Calculated properties

H-terminated Si(111) (one H per surface Si atom), etch step (*Si)2SiBr2 → the surface without it + SiBr2(g) (SiBr2 leaving; once the site has reacted with 1 HBr), periodic slab with a lateral area of 1.15 nm²
functional: RPBE//r2SCAN+rVV10
remark: not checked against measurements
reaction energy (to the adsorbed products, before desorption): 1.68 eV

thermal ALD of ZrSi2 on Si-terminated ZrSi2(021) (axes c < a < b) from Zr(N(CH3)2)4, then Si2H6, doses: 10 Pa for 2 s then 100 Pa for 10 s, with 5 s purges
functional: a mean-field microkinetic model on r2SCAN+rVV10//rev-vdW-DF2 (worse than guessing on published processes)
remark: this model missed its lab check; growth from the precursor alone may be false; the model has no sink for the precursor's carbon, so any that stays limits growth; unlimited, CVD-like growth from an endless supply of gas, with solid C favoured; the precursor alone deposits more if its residues can form a compound; not yet steady
net Si growth per cycle (400 °C): 0.56 atoms/nm²
net Zr growth per cycle (400 °C): 0.28 atoms/nm²

Cu(111) clean surface, reaction NH3 → NH2* + H* (dissociative adsorption), 0.88 nm² slab cell
functional: transition-state theory on rev-vdW-DF2//r2SCAN+rVV10
remark: r2SCAN+rVV10 missed its lab check on barriers
log10 of the rate constant of crossing the barrier in s⁻¹ (from the adsorbed state, 300 °C): -0.1
log10 of the rate constant of crossing the barrier in s⁻¹ (from the adsorbed state, 400 °C): 1.8

aqueous oxidation of the Si-P bond of Si(OH)3-PH2 (a cluster model of phosphorus-doped silicon) by peracetic acid, explicit solvation by 3 extra waters, 1 molar etchant, oxidation in more than one elementary step
functional: ωB97M-V/C-PCM//B3LYP-D4
remark: this method missed its lab check; in ωB97M-V/SMD it lies below a neighboring minimum, so is no barrier from that side
Gibbs energy of the third transition state relative to the separated reactants (Si-P breaks and 4 H transfers, 25 °C): -295.1 kJ/mol

V_Si near the SiO2/Si0.75Ge0.25(110) interface (Si0.75Ge0.25 pseudomorphic to Si), 2.6 Å from interface 2 on the Si0.75Ge0.25 side, at a site with 2 Ge and 2 Si nearest neighbours
functional: r²SCAN
remark: one site in one model; includes a wider rearrangement of the stack; the same calculation in HSE06 missed its lab check
transition level above valence band of Si0.75Ge0.25 (0/-1): 0.29 eV

α-cristobalite SiO2(101) surface with 4.9 single silanol groups per nm², surface O atom (bonded to Si, and to Sb of the adsorbate; 0.3 Å below the adsorbate-free surface's top heavy atom) beside the adsorbed product of the step O-SbCl2* + H2S → O-SbCl(SH)* + HCl (earlier: SbCl3 binds at O-H and loses Cl as HCl), θ = 0.61 nm⁻²
functional: PBEsol ΔSCF on r2SCAN+rVV10 geometries
remark: its lab check passed, but had no case like this; the product may have lower forms; less sure, as electrons probably drifted into a level that the hole pulls down
core-level O 1s binding energy (from the vacuum level of the adsorbate-free surface, calibrated to one measured line): 537.06 eV
core-level O 1s binding-energy shift (relative to the substrate's own line): -0.88 eV

bare Ni(111) surface, ordered monolayer of the sulfonic acid C4H10O3S (R-SO3H → RSO3* + ½ H2, R = butyl)
functional: BEEF-vdW on rev-vdW-DF2 geometries
remark: not checked against measurements; a small difference, which magnifies errors
reaction energy per added molecule (on going from 3.21 to 3.85 per nm², negative if favourable): 0.1 eV
reaction energy per added molecule (on going from 3.85 to 4.81 per nm², negative if favourable): -0.8 eV

nickel disilicide (space group Fm-3m), cadmium impurity atoms dissolved, element-rich limits at μ_i = μ_i(pure element) or where a vacancy formation energy reaches zero, other compounds neglected
functional: optB86b-vdW on r2SCAN geometries
remark: the same calculation in r2SCAN missed its lab check; this route is in doubt
equilibrium activation energy of diffusion by Si vacancies, from its most stable site (Ni-rich): 1.29 eV
equilibrium activation energy of diffusion by Si vacancies, from its most stable site (Si-rich): 1.78 eV

H2* → 2 H* on nickel/silicon-terminated NiSi(111) precovered with 6.9 chlorine atoms per square nanometre, simulation cell of 1.16 nm² in the surface plane
functional: rev-vdW-DF2
remark: this method missed its lab check on clean surfaces' barriers; DFT didn't follow the whole path; it binds differently on the clean surface
energy of the transition state less that on the clean surface, both relative to the gas: 0.39 eV

decomposition of surface-bound Ir(CH2CHCH2)3 to surface-bound Ir(CH2CHCH2)2(CH2CHCH) and H on Ir(111) with 5.6 coadsorbed NH per nm², simulation cell of 1.61 nm² in the surface plane
functional: harmonic transition-state theory on optB88-vdW//rev-vdW-DF2
remark: the same calculation in rev-vdW-DF2 missed its lab check on clean surfaces' barriers; the layer has a lower arrangement that the search missed; the search may have missed a lower arrangement of the layer; may be too fast, as any rise to the separated fragments isn't counted
log10 of the forward rate constant in s⁻¹ (200 °C): 4.8
log10 of the forward rate constant in s⁻¹ (300 °C): 6.2
log10 of the forward rate constant in s⁻¹ (400 °C): 7.2
log10 of the reaction probability per collision from the gas (300 °C, if the layer doesn't block it): -3.6

amorphous multicomponent oxide with In, Ga and Zn cations in a mole ratio of 3:2:1, O atom (bonded to 2 Ga and 1 Zn; 2.81 Å from the defect) at an O vacancy holding one H (charge -1; as H on metal; the missing O was bonded to 2 In, 1 Ga and 1 Zn; nearest metals Ga at 1.9 Å, Zn at 2.1 Å, In at 2.2 Å, In at 2.4 Å and In at 3.6 Å)
functional: r²SCAN
remark: such values missed their lab check; a learned potential made the glass; it may ionize in a larger cell; metals trap two of the electrons, and in HSE06 such forms are almost never as stable as charge +1
quadrupole coupling C_Q of ¹⁷O: 5.98 MHz
field-gradient asymmetry η: 0.24

gaseous La(SiMe3)Cl, name: chloro(trimethylsilyl)lanthanum
functional: ωB97M-V//ωB97X-D3(BJ)
remark: not checked against measurements
adiabatic ionization energy (the cation is rearranged): 5.01 eV

tantalum nitride (space group P-6m2), Cl bound to the N vacancy
functional: r2SCAN+rVV10 on rescaled r2SCAN geometries
remark: not checked against measurements; the small cell strains the interstitial, raising its energy
log10 of the vacancies per host atom needed to trap half of the Cl (100 °C): -117.1
log10 of the vacancies per host atom needed to trap half of the Cl (400 °C): -64.7
log10 of the vacancies per host atom needed to trap half of the Cl (800 °C): -40.4

hafnon (hafnium silicate), Fe_i center, in the lowest-lying minimum on its diffusion path
functional: DD-r2SCAN
remark: the supercell may bias an open shell's anisotropy; not checked against measurements
lowest principal value of the elastic dipole (positive if it expands the crystal) (charge 0): 9.5 eV
middle principal value of the elastic dipole (positive if it expands the crystal) (charge 0): 12.4 eV
highest principal value of the elastic dipole (positive if it expands the crystal) (charge 0): 15.2 eV

GaN with dual cation substitution by Zn (16.7%) and Si (16.7%) in the layered-hexagonal (h-BN-type) phase, layers held planar, ε_xx = ε_yy = -2% referred to the wurtzite phase's (0001) plane, one SQS realization, Ga32Zn8Si8N48
functional: r2SCAN+rVV10
effective coordination number of Ga: 3.1
mean bond length of Ga: 1.834 Å
effective coordination number of Zn: 3.0
mean bond length of Zn: 1.888 Å
effective coordination number of Si: 3.6
mean bond length of Si: 1.718 Å

the aqueous conversion of [Cu(NH3)4(H2O)]³⁺ (square pyramidal, singlet) to [Cu(NH3)4(H2O)2]³⁺ (octahedral, singlet), balanced by liquid water
functional: PBE0-D3(BJ)/SMD//B3LYP-D4 with no outer waters
remark: not checked against measurements
standard Gibbs energy change at 25 °C: -3.7 kJ/mol

rock salt GaN with Be on 8.33% of the cation sites and Ti on 8.33% of the cation sites, stress-free, one quasi-random Ga40Be4Ti4N48 cell
functional: PBEsol
remark: not checked against measurements
lattice constant a: 4.216 Å

A-type lanthanum oxide, nearest-neighbor F_O–Ge_La pair, charge +1, spin 1/2, on the O site with 6 La at a mean 2.73 Å, about Cs symmetry, nucleus: La with 7 O at 2.36 to 2.78 Å, 3.92 Å from the atom with the most spin, mean of 2 alike
functional: r2SCAN on HSE06 geometries
remark: this charge is never the stable one; the isotropic part lacks core polarization
isotropic ¹³⁹La hyperfine coupling a: 8.93 MHz
axial ¹³⁹La hyperfine coupling b (A∥ = a + 2b): 1.45 MHz

polar orthorhombic hafnium oxide (space group Pca2_1), nearest-neighbor Si_Hf–O_i pair, charge -1, spin 1/2, about C1 symmetry, nucleus: Si with 6 O at 1.75 to 2.00 Å, part of the defect, 1.76 Å from the atom with the most spin
functional: DD-PBE0 on HSE06 geometries
remark: this charge is never the stable one; the electron may be partly the host's own; the isotropic part lacks core polarization
isotropic ²⁹Si hyperfine coupling a: 17.9 MHz
axial ²⁹Si hyperfine coupling b (A∥ = a + 2b): -0.90 MHz

amorphous multicomponent oxide with In, Ga and Zn cations in a mole ratio of 2:1:3, Zn atom (bonded to 4 O at 1.98 to 2.09 Å), quenched, defect-free, sample ID 7
functional: r²SCAN
remark: such values missed their lab check; a learned potential made the glass
quadrupole coupling C_Q of ⁶⁷Zn: -17.6 MHz
field-gradient asymmetry η: 0.74

cobalt aluminide (space group Pm-3m), equitriaxial tensile stress state
functional: r²SCAN
triaxial modulus 3B (three times the bulk modulus): 600 GPa

hydroxylated (0001) surface of α-Al2O3 with a bridging OH density of 15.3 nm⁻², C atom (in a molecule with no bond to the surface; bonded to 2 H, N and C; one of 2 alike) of intact adsorbed trimethyl(pyrrolidino)silane, θ = 0.73 nm⁻²
functional: HSE06 ΔSCF on r2SCAN+rVV10 geometries
remark: its lab check passed, but had no case like this
core-level C 1s binding energy (from the vacuum level of the adsorbate-free surface, calibrated to one measured line): 290.17 eV

titanium carbide (space group Fm-3m), N bound to the Ti vacancy, 5 Ti adjacent to N, host C shifted off the ideal sites, including the cost of creating the vacancy, N supplied by NH3 with H2 evolution, pure Ti as reference for the removed atom
functional: PBEsol on rescaled r2SCAN geometries
remark: not checked against measurements
solution energy (without zero-point energy): 4.86 eV
solution energy (with zero-point energy from r2SCAN): 4.45 eV

rutile titanium dioxide, nearest-neighbor Al_Ti–F_O pair, charge 0, atom: Al with 5 O at 1.87 to 1.94 Å and 1 F at 1.91 Å, part of the defect
functional: HSE06 ΔSCF on r2SCAN geometries
remark: such values missed their lab check, which had only other elements
core-level Al 2p binding-energy shift (relative to Al on Ti's site at charge -1): 0.26 eV